First-principles data

NiGeSe3 [R-3] by r2SCAN+rVV10 -> magnetic moment 0.20 μ_B/atom
IrSCl [P6$_{3}$mc, hexagonal] by HSE06 -> calculated E$_{g}$ (direct) 2.93 eV